{"compound": "tetragonal GeSiC2", "space_group": "P-4m2", "system": "uniaxial strain ε = -0.5% along [001]", "method": "GFN1-xTB (tight binding)", "hole mass (harmonic mean over directions) [m_e]": 0.649, "energy relative to the unstrained cell [meV/atom]": 0.204, "uniaxial stress, positive in tension [GPa]": -1.122}
{"compound": "D022 VAl3", "space_group": "I4/mmm", "system": "+1% biaxial strain in the (001) plane", "method": "LAK", "remark": "doubtful", "density of states within about 0.2 eV of the Fermi level [states/eV per atom]": 0.154}